Crystal, Symmetry, System, Method, Remark, Result
Pr4BBr5, "C2/m, No. 12", -, r²SCAN+rVV10, 4f moments left out, net magnetic moment μ 0.0 μ_B/atom
kanonaite (MnAlSiO5), -, -, "r²SCAN+U (on a learned potential's structures, which DFT didn't relax again where its forces were small, with any size correction from that potential's own relaxations)", -, migration energy E_m of Cu_i along the easiest route 2.957 eV
LiAg7Rh8S16, "Cm, No. 8", -, r²SCANh, -, heat of formation -0.6 eV atom⁻¹
Hg8Zn7CrO16, R-3m, -, r²SCANh, the magnetic order is undecided, net magnetic moment μ 0.0 μ_B/atom
Ca15PbBi32O64, "C2/m, No. 12", -, r²SCAN+rVV10, -, net magnetic moment μ 0.0 μ_B/atom
SnGeO4, "P21/c, No. 14", -, HSE06, -, calculated band gap E_g 3.0 eV
CaCu3Al2 (21-32) surface, "P6/mmm, No. 191", -, r2SCAN, -, E_surf 1.3 J/m^2
TaNiSi, "Pnma, No. 62", -, r2SCAN, -, mean atomic volume 13 Å^3/atom
Ti5Al2Sn (3 1 1) surface, "Fmmm, No. 69", -, r2SCAN, -, E_surf 1.8 J/m^2
WMo (1 1 0) surface, "Fd-3m, No. 227", -, RPBE, -, H adsorption energy (RPBE) -0.63 eV; N adsorption energy (RPBE) -1.56 eV; ΔE_H* − ΔE_N* (RPBE) 0.92 eV
La3Sc5O12, "Ia-3d, No. 230", copper substitutional on scandium, "the study of a defect (r²SCAN, against HSE06's band edges)", -, "formation energy of the defect with the Fermi level at mid-gap, under growth conditions that favour it 0.26 eV"
Ti5Mn4Ag, "P4/mmm, No. 123", -, r2SCAN, -, mass per unit volume 6.57 g/cm3; formation energy with respect to competing phases 12 meV atom⁻¹; cohesive energy E_c 4.02 eV atom⁻¹; N(E_F) 0.74 per eV per atom